Task: estimate the r2SCAN+D3(BJ) result for Sc₄S₄TeSe (C2/m, #12) (remark: doubtful).
Answer: electron effective mass 0.68 electron masses

Task: estimate the DFT (r2SCAN) result for Al₅In₂P₇ (R3m, #160).
Answer: electron effective mass 0.35 electron masses

Q: What does DFT (PBEsol) give for SnSr₂GeP₄ (I-4, #82)?
A: The electron effective mass is 0.50 electron masses.

Task: estimate the GLLB-SC result for Al₈GaInAs₄P₆ (Pm, #6) ((001) plane strained biaxially by -1.5%) (remark: doubtful).
Answer: electron effective mass 0.34 electron masses

Q: What does DFT (PBEsol) give for elpasolite YNaCs₂Br₆ ((001) plane strained biaxially by +0.8%)?
A: The electron effective mass is 1.23 electron masses.

Q: What does DFT (r2SCAN) give for TiMnSc₂O₆ (R3, #146) (remark: doubtful)?
A: The electron effective mass is 2.44 electron masses.

Task: estimate the DFT (PBEsol) result for PtBaTeO₆ (P312, #149).
Answer: electron effective mass 1.23 electron masses

Q: What does GLLB-SC give for CdSiP2 (I-42d)?
A: The electron effective mass is 0.36 electron masses.

Task: estimate the r2SCAN+D3(BJ) result for AgNCO (Cmcm, #63) (pressure: 8 GPa).
Answer: electron effective mass 0.54 electron masses

Task: estimate the DFT (PBEsol) result for Li₄Rb₃KTe₄ (I4mm, #107) ((001) plane strained biaxially by -1%).
Answer: electron effective mass 0.23 electron masses

Task: estimate the DFT (PBEsol) result for Cu₂SiSe₃ (P2₁/c, #14) ((001) plane strained biaxially by -1.5%).
Answer: electron effective mass 0.11 electron masses

Task: estimate the hybrid DFT (HSE06) result for Mg₇SnS₆Se₂ (P3m1, #156).
Answer: electron effective mass 1.04 electron masses

Task: estimate the LMBJ result for Sc₂Mg₃O₆ (R3m, #160).
Answer: electron effective mass 0.91 electron masses

Q: What does HSE12 give for LiAlSe2 (I-42d)?
A: The electron effective mass is 0.39 electron masses.

Task: estimate the r2SCAN+D3(BJ) result for PdO2F2 (P-1) (+0.8% biaxial strain in the (100) plane).
Answer: electron effective mass 2.08 electron masses

Task: estimate the DFT (PBEsol) result for ZnCd₂S₂Se (P3m1, #156) (pressure: 6 GPa).
Answer: electron effective mass 0.11 electron masses

Task: estimate the DFT (r2SCAN) result for pyrochlore indium disilicate ((001) plane strained biaxially by +1%).
Answer: electron effective mass 0.30 electron masses

Task: estimate the TM result for β-oxygen ((0001) plane strained biaxially by -2%).
Answer: electron effective mass 2.87 electron masses

Q: What does HSE06+D3(BJ) give for AuC₂N₃ (Cmcm, #63)?
A: The electron effective mass is 0.27 electron masses.

Task: estimate the DFT (PBEsol) result for beryllium diphosphide (P2₁/c, #14) ((010) plane strained biaxially by -0.5%) (remark: doubtful).
Answer: electron effective mass 0.44 electron masses

Q: What does DFT (r2SCAN) give for LuYSi₂O₇ (C2, #5)?
A: The electron effective mass is 0.51 electron masses.

Task: estimate the HSE03 result for CrLiKO₄ (I-4, #82) ((001) plane strained biaxially by +1%).
Answer: electron effective mass 3.87 electron masses

Q: What does DFT (LDA) give for PSiF₇ (P-1, #2) (remark: doubtful)?
A: The electron effective mass is 2.37 electron masses.

Q: What does DFT (r2SCAN) give for NbTaZn₄O₉ (P3c1, #158)?
A: The electron effective mass is 0.70 electron masses.

Task: estimate the DFT (PBEsol) result for wolframite-type indium vanadate (P2/c, #13) ((100) plane strained biaxially by +1%) (remark: doubtful).
Answer: electron effective mass 2.37 electron masses

Q: What does DFT (LDA) give for Li₂BaO₂ (I4₁/amd, #141)?
A: The electron effective mass is 0.41 electron masses.

Task: estimate the r2SCAN+D3(BJ) result for C₂H₆Hg₂O₆Te₂ (C2/c, #15) (pressure: 6 GPa).
Answer: electron effective mass 0.65 electron masses

Q: What does r2SCAN+D3(BJ)-ATM give for BaSr2AlO4F (I4/mcm) (-2.4% biaxial strain in the (110) plane)?
A: The electron effective mass is 1.11 electron masses.

Q: What does DFT (LDA) give for NbNaS₂ (P-6m2, #187) ((0001) plane strained biaxially by -3%)?
A: The electron effective mass is 0.45 electron masses.

Q: What does DFT (LDA) give for GeH3Cl (Cmc21) (at 1 GPa)?
A: The electron effective mass is 0.52 electron masses.

Task: estimate the DFT (PBEsol) result for ZrTi3Pd4In2Sb2 (C2) (remark: doubtful).
Answer: electron effective mass 1.04 electron masses

Q: What does DFT (PBEsol) give for ordered In₀.₅Ga₀.₅N (P-3m1, #164)?
A: The electron effective mass is 0.23 electron masses.